Simulation summary

r²SCAN molecular dynamics predicts that one impact of a neutral 8 eV He atom on uncovered W(100) substrate (incident along the normal, on a line that passes 1.87 Å from W at the top and 1.94 Å from W at the top, slab at 0 K, depths below the host's highest atom, negative above it) (remark: one trajectory, not a mean) has a projectile KE after 0.7 fs of 7.91 eV, a projectile KE after 4 fs of 7.70 eV, a projectile KE after 7.4 fs of 7.18 eV, a projectile KE after 11 fs of 6.07 eV, a projectile KE after 15.1 fs of 4.16 eV and a projectile KE after 21.1 fs of 0.32 eV.
r²SCAN molecular dynamics predicts that one impact of a neutral 5 eV H atom on Si(100)-(2×1) with Br-saturated dimers (1 Br on each dimer Si) (incident along the normal, aimed at a point 0.1 Å from the highest Si atom, on a line that passes 0.77 Å from Br 2.1 Å above the top and 0.10 Å from Si at the top, slab at 0 K, depths below the host's highest atom, negative above it) (remark: the total energy wasn't well conserved; one trajectory, not a mean) has a projectile KE after 0.3 fs of 5.02 eV, a projectile KE after 2.3 fs of 5.02 eV, a projectile KE after 4.4 fs of 4.92 eV, a projectile KE after 6.4 fs of 4.45 eV, a projectile KE after 8.9 fs of 3.12 eV and a projectile KE after 11.1 fs of 4.69 eV.
r²SCAN molecular dynamics gives one impact of a neutral 6.8 eV Xe atom on uncovered Pt(111) substrate (incident at 30° from the normal, on a line that passes 1.91 Å from Pt at the top and 0.58 Å from Pt at the top, slab at 0 K, depths below the host's highest atom, negative above it) (remark: one trajectory, not a mean) a projectile KE after 161.7 fs of 2.14 eV, a projectile KE after 197.7 fs of 2.36 eV, a projectile KE after 233.7 fs of 2.35 eV, a projectile KE after 269.7 fs of 2.31 eV and a projectile KE after 305.7 fs of 2.27 eV.